Simulation summary

| Formula | Space group | Case | Theory | Remark | Result | expt. |
|---|---|---|---|---|---|---|
| monoclinic Ir2SbAsS2 | P2_1, No. 4 | - | DFT-PBEsol | - | minimum distance between any two atoms 2.372 angstrom | - |
| rhombohedral TiSSe | R3m, No. 160 | two-dimensional structure, number of layers: 2 | DFT-r2SCAN | doubtful: the smearing may have much effect on the result | CBM depth below vacuum 5.91 eV | - |
| trigonal In3TeSeS (11-20) surface | P3m1, No. 156 | film 6.2 angstroms in thickness | DFT-PBEsol | - | density of states N(E) averaged over approximately EF ± 0.2 eV 0.192 states/eV per atom | - |
| Hf2TiC3 | P-3m1 | - | DFT-PBEsol | - | minimum optical phonon frequency ω_min at the Γ point (imaginary modes negative) 128.1 cm-1 | - |
| tetragonal germanium monoarsenide (100) surface | - | film 16.8 angstroms in thickness | DFT-PBE | - | surface formation energy 0.55 J/m2 | - |
| tetragonal Al5Cu4Fe (101) surface | P4/mmm, No. 123 | film 11.5 angstroms in thickness | DFT-PBEsol | doubtful | density of states N(E) averaged over approximately EF ± 0.2 eV 0.409 states/eV per atom | - |
| tetragonal Zn4GeSi3N8 | P-4, No. 81 | Al_Zn (site 3 of 3), 1-in-8 replacement | PBEsol+D3(BJ) | - | calculated width of the largest electronic gap close to EF 2.804 eV; calculated energy gap between occupied and unoccupied states 0.000 eV | - |
| 21R-SiC | R3m | Al substituting for Si (site 7 of 7), 14.3% Al | PBE+D3(BJ) | - | calculated width of the largest electronic gap close to EF 1.030 eV; calculated energy gap between occupied and unoccupied states 0.000 eV | undoped SiC (21R, R3m): band gap = 2.86 eV (4.2 K, indirect, exciton gap (exciton binding energy not added)) |